Computed values

Crystal, Space group, Case, Theory, Computed bandgap [eV], experimental value
tin silicide SnSi4, #74, constrained to the GeSi4 lattice, PBEsol, 0.00, -
lanthanum tin phosphide La3SnP4, #221, -, r²SCAN, 0.00, -
La-Cu compound LaCu5, #216, -, SOGGA, 0.00, "LaCu5 (Haucke compound, P6/mmm): band gap 0 eV (a metal, no gap)"
SiS2, #137, constrained to the GeS2 lattice, r2SCAN-L, 1.80, -
ScHfAg, P21/m, -, HSE06, 0.00, -
CaMg2SeS2, #71, -, ωB97X, 8.43, -
lead zirconium titanium oxide Pb3Zr2TiO9, #156, -, HSE06, 4.03, -
Zr2N2Te, #194, under 15 GPa pressure, HSE06, 0.00, -
SiSn, #166, -1% [0001] uniaxial strain, PBEsol, 0.00, -
Na3BiSe4, I-42m, -, r²SCAN, 1.12, -
rhodium antimonide Rh3Sb, #139, -, r2SCAN+rVV10, 0.00, -
Mo2N, P-31m, on the lattice of Nb2N, r²SCAN, 0.00, "unstrained Mo2N (phase not stated): band gap 0 eV (a metal, no gap)"
KDyTe2, R-3m, -, PBEsol+U, 0.56, -
NbCu2Al3, P4/mmm, on the lattice of NbPd2Al3, r²SCAN, 0.00, -
lutetium zirconium titanium phosphide LuZrTi2P2, #107, "(001) biaxial strain, ε = +0.75%", PBEsol+DMFT, 0.00, -
yttrium aluminum oxide Y4Al2O, #139, -, PBEsol, 0.00, -